Calculated properties

With rev-vdW-DF2, we obtain for a neutral missing Se atom in hexagonal MoSeTe (space group P6̄m2) (calculated in a cell of 24 atoms) a calculated electronic gap between occupied and empty levels of 0.037 eV.
With r2SCAN, we obtain for In3Ga3PAs5 (space group R3) a calculated electronic gap between occupied and empty levels of 0.184 eV.
With r2SCAN, we obtain for the neutral H interstitial in tetragonal lithium fluoride (space group I4/mmm) (32-atom simulation cell, +0.5% equibiaxial strain parallel to (001)) a calculated electronic gap between occupied and empty levels of 3.646 eV.
With PBEsol, we obtain for Au at the Hg position (site 4 of 4) in rhombohedral mercury zinc selenide Hg₄ZnSe₅ (space group R3m) (dopant: Au, 25%) a calculated electronic gap between occupied and empty levels of 0.000 eV.
Calculations on the neutral H interstitial in trigonal SnSi₂Ge₃ (space group P3m1) (calculated in a cell of 48 atoms) with MS2 yield a calculated electronic gap between occupied and empty levels of 0.000 eV.
With PBE, we obtain for B at the C position (site 2 of 2) in hexagonal tin carbide (space group P6₃mc) (dopant: B, 25%) a calculated electronic gap between occupied and empty levels of 0.000 eV.
With PBE, we obtain for Sb substituting for Cd (site 5 of 5) in Cd5HgZn2Se8 (space group P3m1) (6.67% Sb) a calculated electronic gap between occupied and empty levels of 0.000 eV and a calculated largest energy gap near the Fermi level of 0.212 eV.
With PBEsol, we obtain for a neutral Cu interstitial in wurtzite InN (space group P63mc) (under -1.5% of biaxial strain in the (0001) plane, 36-atom cell) a calculated electronic gap between occupied and empty levels of 0.000 eV.
Calculations on Cl at the S position (site 3 of 5) in monoclinic cadmium mercury sulfide Cd₄HgS₅ (space group Cm) (1/15 substitution) with LDA yield a calculated electronic gap between occupied and empty levels of 0.000 eV.
With PBE, we obtain for a neutral H interstitial in Sb4Te5Se (space group P1) (30-atom cell) a calculated electronic gap between occupied and empty levels of 0.000 eV.
With WC, we obtain for P at the S position (next to 1 Mg and 3 Zn) in rhombohedral magnesium cadmium zinc sulfide Mg₂CdZnS₄ (space group R3m) (1/16 substitution) a calculated electronic gap between occupied and empty levels of 0.000 eV.
Calculations on a neutral missing N atom (site 5 of 8) in monoclinic GeSi₅N₈ (space group Pm) (calculated in a cell of 28 atoms) with PBEsol yield a calculated electronic gap between occupied and empty levels of 0.000 eV.
Calculations on a neutral Te vacancy (next to 3 Sb) in GeSb2Te4 (space group R3m) (28-atom cell) with PBEsol yield a calculated electronic gap between occupied and empty levels of 0.140 eV.
With HSEsol, we obtain for P substituting for Te (next to 3 W) in WMoTe4 (space group P-6m2) (1 in 16) a calculated electronic gap between occupied and empty levels of 0.000 eV.
Calculations on a neutral missing P atom (next to 1 Al, 1 Ga and 2 In) in monoclinic indium gallium aluminum phosphide InGaAlP₃ (space group Cm) ((100) biaxial strain ε = +1.6% (indexed on the ordered crystal's axes), 36 atoms per cell) with HSE06 yield a calculated electronic gap between occupied and empty levels of 0.000 eV.
With PBEsol, we obtain for a neutral missing P atom (next to 3 Ga and 1 In) in trigonal GaIn₂P₂As (space group P3m1) (calculated in a cell of 24 atoms) a calculated electronic gap between occupied and empty levels of 0.000 eV.
With PBE+D3(BJ), we obtain for trigonal Ga₂InPAs₂ (space group P3m1) a calculated electronic gap between occupied and empty levels of 0.103 eV.
With HSE06, we obtain for Ge2STe (space group Pm) a calculated electronic gap between occupied and empty levels of 0.059 eV.
With HSE06, we obtain for a neutral Mg vacancy in MgZnSSe (space group P3m1) (36-atom cell) a calculated electronic gap between occupied and empty levels of 0.781 eV.
Calculations on a neutral missing Sn atom (site 2 of 2) in monoclinic hafnium tin oxide HfSnO₄ (space group Cm) (calculated in a cell of 36 atoms) with PBEsol (remark: doubtful) yield a calculated electronic gap between occupied and empty levels of 0.120 eV.
Calculations on tetragonal SnSi₇Ge₈ (space group I4̄m2) with GFN1-xTB (tight binding) yield a calculated electronic gap between occupied and empty levels of 0.157 eV.
Calculations on the neutral Xe interstitial in monoclinic Ge₃Si₅ (space group Pm) (calculated in a cell of 32 atoms) with PBEsol yield a calculated electronic gap between occupied and empty levels of 0.000 eV.
Calculations on trigonal Ga₃InTeSe₃ (space group P3m1) with WC yield a calculated electronic gap between occupied and empty levels of 0.000 eV.
Calculations on a neutral Si-on-Mg antisite in akimotoite (MgSiO3) (space group R-3) (40-atom cell) with r2SCAN0+D4 yield a calculated electronic gap between occupied and empty levels of 5.272 eV.